Calculated properties

Formula & Space group & System & Method & Remark & Computed band gap [eV] & observed \\
\hline
MgO & P42/mnm, No. 136 & +1% [001] uniaxial strain & PBEsol & - & 3.33 & unstrained MgO (rock-salt, Fm-3m): band gap = 7.8 eV (approximate) \\
SnO2 & P3121, No. 152 & - & PW91 & - & 1.97 & SnO2 (P42/mnm): band gap = 3.7 eV (n-type) \\
B2 CoFe & Pm-3m & at 4.5 GPa & PBE & - & 0.00 & CoFe (phase not stated) at ambient pressure: band gap = 0 eV (metallic, no gap) \\
γ′-Co4N & - & ferromagnetically ordered & PBEsol & - & 0.00 & - \\
MgAlSi & P4/nmm, No. 129 & - & rev-vdW-DF2 & - & 0.00 & - \\
GaAlAs2 & P3m1, No. 156 & - & revPBE & - & 0.66 & - \\
RuTiCN & P63mc, No. 186 & under 4 GPa pressure & r2SCAN & - & 0.00 & - \\
MnP-type NiSi & Pnma, No. 62 & (001) biaxial strain, ε = +1.2% & LDA & - & 0.00 & unstrained NiSi (Pnma): band gap = 0 eV (metallic, no gap) \\
zinc-blende SiSn & - & - & GW (G0W0@PBE) & - & 0.93 & - \\
Hf3ZrMoWN6 & R3, No. 146 & (0001) biaxial strain, ε = -1.2% & r2SCAN & - & 0.00 & - \\
ZrGe2N4 & R3m, No. 160 & +1.5% [0001] uniaxial strain & HSE06 & - & 1.97 & - \\
SnGeSi6 & R3m, No. 160 & (0001) plane strained biaxially by +3.6%, remaining dimensions unchanged & LDA & doubtful: the gap is so narrow that the bands may be crossed or inverted & 0.02 & - \\
NaLiClBr & R3m, No. 160 & under 1 GPa pressure & GW (G0W0@PBE) & - & 7.11 & - \\
LaAsO4 & I41/amd, No. 141 & under 16 GPa pressure & r2SCAN & - & 5.36 & - \\
CoNi3O4 & Cmmm, No. 65 & uniaxially strained by +3% along [001], zero transverse strain & r²SCAN+rVV10 & - & 0.59 & - \\
CoSi2 & Fm-3m, No. 225 & in the unit cell of RuSi2 & r2SCAN & - & 0.00 & - \\
NaLi2F3 & Immm, No. 71 & under 4.5 GPa pressure & PBE & - & 7.77 & - \\
Zn2GaIn3O8 & R-3m & -1.2% biaxial strain in the (0001) plane & r2SCAN & - & 2.08 & - \\
BaPSe3 & P21/c & +1.6% uniaxial strain along [001] & HSE06@PBE & - & 3.07 & - \\
MoPt5 & Cm & - & PBEsol & - & 0.00 & - \\
InScO3 & P63/mmc, No. 194 & (0001) biaxial strain, ε = -1% & PBEsol & - & 2.51 & - \\
CdIn2Se4 & I-42m, No. 121 & (001) biaxial strain, ε = +1.2% & TPSS & - & 0.88 & unstrained CdIn2Se4 (α): band gap = 1.61 eV (83 K, indirect, unpolarized, photoconductivity) \\
Al3P2As & Imm2 & +1.6% biaxial strain in the (001) plane & GLLB-SC & - & 2.38 & - \\
CaHgFe4O8 & R3m & - & PBE & - & 0.00 & - \\